Within r2SCAN meta-GGA, interstitial H near the interface of HfO2/SiO2 on Si0.5Ge0.5(001) strained to Si (0.6 Å into the amorphous SiO2 from interface 1, the upper (001) face of Si0.5Ge0.5 against SiO2, bonded to 1 Ge + 1 Si at charge +1, bonded to 1 Si at charge -1, Fermi level at the VBM of Si0.5Ge0.5, against H2 molecules) (remark: one site in one model; its rebonding leaves an atom further out short of a bond; not checked against measurements) is found to have a formation energy, charge state 0 of 1.08 eV and a formation energy, charge state -1 of 1.28 eV.

Within binary-encounter-Bethe (BEB) theory on G0W0 levels//ωB97X-D3(BJ), gaseous SiMe(NC4H8) (name: methyl(pyrrolidino)silicon) (remark: not checked against measurements) is found to have a total cross section for ionization by electron impact at 70 eV of 20.4 Å², a total cross section for ionization by electron impact at 100 eV of 19.6 Å², a total cross section for ionization by electron impact at 200 eV of 15.2 Å², a total cross section for ionization by electron impact at 500 eV of 8.74 Å² and a total cross section for ionization by electron impact at 1000 eV of 5.26 Å².

Within r2SCAN on HSE06 geometries, Ag on Zn's site next to N on O's site in wurtzite ZnO [P63mc] (charge +1, spin 1/2, about Cs symmetry, nucleus: O with 4 Zn at 1.94 to 1.98 Å, 4.08 Å from the atom with the most spin, mean of 2 alike) (remark: this charge is never the stable one; the ground state is unsure; in a test radical the isotropic part was over 25% off the all-electron value) is found to have a ¹⁷O isotropic hyperfine coupling constant of 5.50 MHz and an anisotropic ¹⁷O hyperfine coupling constant b (A∥ = a + 2b) of 1.47 MHz.

Within LAK on r2SCAN geometries, α-Ga₂O₃ (R-3c) with H at 4.17% of the O positions and a dopant density of 2.6 × 10²¹ /cm³ (periodic array of neutral dopants, at the undoped r2SCAN lattice, no spin-orbit coupling) (remark: not checked against measurements; its carriers are neither clearly free nor bound) is found to have an EV(doped) − EV(undoped) with the host cores aligned of -0.073 eV, an unfolded weight at the valence band edge Ev of 86 %, a H contribution to the valence band maximum of 0.2 %, an EC(doped) − EC(undoped) with the host cores aligned of 0.306 eV, a band-unfolding weight of the CBM state of 90 % and a H character of the CBM of 2.6 %.

Within HSE06 hybrid DFT, interstitial Ru in α-Al2O3 [R-3c] (charge +3, spin 1/2, about C1 symmetry, nucleus: O with 3 Al at 1.86 to 2.11 Å and 1 Ru at 1.93 Å, 1.93 Å from the atom with the most spin) is found to have a PAW-sphere p spin population of the atom of 0.041 electrons.

Au on Si's site next to interstitial Li in diamond cubic Si [Fd-3m] (net spin 3 μB at charge +1 and 2 μB at charge 0) was studied in HSE06 hybrid DFT (remark: the spin is unsure), where its ε(0/+) − Ev equals 0.25 eV and its donor ionization energy (0/+) equals 0.89 eV.

A gain peak (mostly the symmetric C-H stretch of CH3 bonded to N) in the infrared difference spectrum (after less before, reacting groups only, field normal to the surface, 20 cm-1 line width) of the step SiMe3(NMe2) → SiMe3* + NMe2* on bare β-Ga2O3(010) (1.4 nm² cell) was studied in r2SCAN+rVV10 (remark: such values missed their lab check in r2SCAN+rVV10; the product may have lower forms), where its ν̃_harm equals 2994 cm⁻¹.

Within dielectric-dependent r2SCAN hybrid on r2SCAN geometries, Cr on Si's site at the Si core of the Frank partial of vacancy type in SiC [P63mc] (4H polytype, Burgers vector 1/4[0001], line along ⟨11-20⟩, fault plane (0001), lowest core structure found, one defect per 12.3 Å of line) (remark: the same calculation in r2SCAN missed its lab check in Si) is found to have a binding energy to the dislocation (positive = attractive) for a mid-gap Fermi level, charge state -1 at the core and 0 in the bulk of 1.40 eV.